Calculated properties

optB88-vdW//r²SCAN+rVV10 gives the reaction O-[C4H12NSi]* + Hf(MeCp)2Me2 → O-Hf(MeCp)2Me* + [C4H12NSi]Me (Hf(MeCp)2Me2 = dimethylbis(methylcyclopentadienyl)hafnium) at a full inhibitor layer of bis(dimethylamino)dimethylsilane (bound by SiMe2(NMe2)2 + H* → SiC4H12N* + C2H7N; 2.1 per nm²) on non-crystalline SiO2 with 4.1 surface OH groups per square nanometer (1.45 nm² supercell) (remark: not checked against measurements; one patch of a glass that a learned potential made; the slab has a lower form) an E(adsorbed products) − E(separated reactants) of -0.07 eV and a reaction energy from the separated reactants to the separated products of -0.26 eV. r²SCAN+rVV10 gives the reaction Ru(tmm)(CO)3 → C7H5O3Ru* + H* (by C-H scission; Ru(tmm)(CO)3 = tricarbonyl(trimethylenemethane)ruthenium) at a full inhibitor layer of trimethoxy(propyl)silane (bound by Si(nPr)(OMe)3 → SiC6H15O3* + ½ H2; 1.9 per nm²) on clean (0001) surface of ruthenium (1.57 nm² supercell) (remark: not checked against measurements; the inhibitors move aside, over an unknown barrier) an E(adsorbed products) − E(separated reactants) of -0.56 eV. PBE0-D3(BJ) on r²SCAN+rVV10 geometries predicts that the reaction Y-O + HF → Y-F + H-O of one molecule with one Y-O bond in amorphous-phase Y2O3 (for cleavage of one 2.32 Å bond selected for a low transition-state energy, where the attacked Y has 6 O neighbors and the departing O has 3 Y neighbors, with angles of 96° and 131° to the bond at that O) (remark: the same calculation in r2SCAN+rVV10 missed its lab check on reaction energies; a learned potential made the glass; other bonds change too; the search is unsure in glasses with a metal; the molecule falls apart with no barrier) has a reaction energy ΔE referenced to the isolated molecule and the bare glass, negative if favorable of -2.08 eV. rev-vdW-DF2 predicts that the reaction Si2H6* → SiH3SiH2* + H* on Mo(110) precovered with 10.7 Si per nm² (1.12 nm² cell) (remark: not checked against measurements) has an energy change of the surface reaction, each species adsorbed on its own of -1.12 eV. optB88-vdW//r²SCAN+rVV10 gives the reaction O-H* + Hf(NEtMe)4 → O-Hf(NEtMe)3* + HNEtMe (Hf(NEtMe)4 = tetrakis(ethylmethylamido)hafnium) at a full inhibitor layer of aniline (bound by aniline + OH* → C6H6N* + H2O; 4.2 per nm²) on non-crystalline HfO2 with 6.7 surface OH groups per square nanometer (1.19 nm² supercell) (remark: not checked against measurements; a surface atom is drawn up, over an unknown barrier; one patch of a glass that a learned potential made) an E(adsorbed products) − E(separated reactants) of -0.38 eV and a reaction energy from the separated reactants to the separated products of 0.10 eV. r²SCAN+rVV10 gives the reaction Si-Si + HCl → Si-Cl + H-Si of one molecule with one Si-Si bond in hydrogenated amorphous silicon carbide (SiC:H) with 42% H (modelled as Si40C44H60) (at one 2.39 Å bond picked as typical, with the attacked Si bonded to 2 C and 2 Si, and the leaving Si to 1 H, 2 C and 1 Si at angles of 98°, 116° and 116° to the bond) (remark: this method missed its lab check on reaction energies; the glass is a bond-switching model) a reaction energy ΔE referenced to the isolated molecule and the bare glass, negative if favorable of -0.58 eV. r²SCAN+rVV10 gives the etch step (*Ge)(*GeCl)(*Si)SiCl + H(g) → (*Ge)(*Si)SiHCl + *GeCl• (H• breaking the Si-Ge dimer bond, from the Si side) on Si0.5Ge0.5(100)-(2×1), with one Cl on each dimer atom (1.22 nm² surface cell) (remark: not checked against measurements; one random arrangement of the alloy) a ΔE from the separated reactants to the product of -1.37 eV and a minimum ΔE_rxn over the sites sampled (separated reactants → product) of -1.52 eV. optB88-vdW//rev-vdW-DF2 predicts that the reaction Al(N(CH3)2)2* + TiI4* → Al(N(CH3)2)2I* + TiI3* on Al-terminated Al3Ti(110) (remark: this method puts whole depositions too far uphill) has an energy change of the surface reaction, each species adsorbed on its own of -0.27 eV. RPBE//r²SCAN+rVV10 gives the etch step *WCl3 + *Cl → WCl4(g) (the W is an adatom, and takes Cl from the terrace) on W(110) with 3.5 Cl/nm² on the terrace (1.13 nm² surface cell) (remark: not checked against measurements; a structure isn't fully relaxed) a reaction energy with the adsorbed products as the final state of 0.50 eV. RPBE//rev-vdW-DF2 gives the reaction chain-C6* → CCCC* + C2* on Al-terminated θ-CuAl2(001) (chain-C6: a chain of bare carbon atoms) (remark: not checked against measurements) an energy change of the surface reaction, each species adsorbed on its own of 0.43 eV. r²SCAN+rVV10 gives the reaction O-H* + Ru(EtCp)2 → O-Ru(EtCp)* + EtCpH (Ru(EtCp)2 = bis(ethylcyclopentadienyl)ruthenium) at a full inhibitor layer of butylphosphonic acid (bound by BuPO3H2 + OH* → PC4H10O3* + H2O; 1.4 per nm²) on amorphous WO3 with 4.1 × 10¹⁴ OH/cm² (model of W native oxide) (1.46 nm² supercell) (remark: not checked against measurements; one patch of a glass that a learned potential made) an E(adsorbed products) − E(separated reactants) of 0.17 eV. r²SCAN+rVV10//rev-vdW-DF2 predicts that the reaction CH3C(CH2)OH* → CH3C(CH)OH* + H* on Al/Rh-terminated RhAl(110) (remark: not checked against measurements) has an energy change of the surface reaction, each species adsorbed on its own of -0.13 eV. RPBE//rev-vdW-DF2 predicts that the reaction Ir(acac)* → Ir(CH3C(O)CHC(CH2)O)* + H* on Al/Ir-terminated IrAl(110) (acac: acetylacetonate) (remark: this method puts whole depositions too far uphill) has an energy change of the surface reaction, each species adsorbed on its own of -0.23 eV. optB88-vdW//rev-vdW-DF2 gives the reaction HMe-amd* → Me-amd* + H* on Si-terminated IrSi(011) (axes b < a < c) (HMe-amd: N,N'-dimethylacetamidine, Me-amd: N,N'-dimethylacetamidinate) (remark: not checked against measurements) an energy change of the surface reaction, each species adsorbed on its own of -0.22 eV. rev-vdW-DF2 gives the reaction Ta(NH3)Cp(CO)* → Ta(NH2)Cp(CO)* + H* on N-terminated ε-TaN(10-11) (remark: this method puts whole depositions too far uphill) an energy change of the surface reaction, each species adsorbed on its own of -1.50 eV. r²SCAN on r²SCAN+rVV10 geometries predicts that the reaction Al-O + HF → Al-F + H-O of one molecule with one Al-O bond in amorphous-phase HfAl2O5 (minimum from a search over such bonds) (remark: the same calculation in r2SCAN+rVV10 missed its lab check on reaction energies; a learned potential made the glass; the search is unsure in glasses with a metal; includes a lasting rearrangement of the glass) has a reaction energy ΔE referenced to the isolated molecule and the bare glass, negative if favorable of -1.51 eV.